DFT results

| Crystal | System | Method | Remark | Isotropic part of the ¹⁸⁹Os hyperfine tensor [MHz] |
|---|---|---|---|---|
| monoclinic HfO$_2$ | substitutional Os impurity at the Hf site, charge 0, spin 1, about C1 symmetry, nucleus: Os with 6 O at 1.94 to 2.17 Å, part of the defect and with the most spin | DD-PBE0 on HSE06 geometries | transition-metal guests' couplings missed their lab check; much of the isotropic part may be the PAW potential's error; the PAW potential made test molecules' isotropic parts too large; the orbital term is left out, and may be large; the isotropic part lacks core polarization | -323 |
| tetragonal SrTiO$_3$ | substitutional Os impurity at the Ti site, charge +1, spin 3/2, about C1 symmetry, nucleus: Os with 6 O at 1.93 to 1.96 Å, part of the defect and with the most spin | DD-PBE0 on HSE06 geometries | transition-metal guests' couplings missed their lab check; much of the isotropic part may be the PAW potential's error; the PAW potential made test molecules' isotropic parts too large; some of the distortion may be the host's own; the orbital term is left out, and may be large; the isotropic part lacks core polarization | -314 |
| GaN | substitutional Os impurity at the Ga site, charge 0, spin 1/2, about Cs symmetry, nucleus: Os with 4 N at 1.98 to 2.07 Å, part of the defect and with the most spin | PBEsol on HSE06 geometries | transition-metal guests' couplings missed their lab check; much of the isotropic part may be the PAW potential's error; the PAW potential made test molecules' isotropic parts too large; the orbital term is left out, and may be large; the isotropic part lacks core polarization | 129 |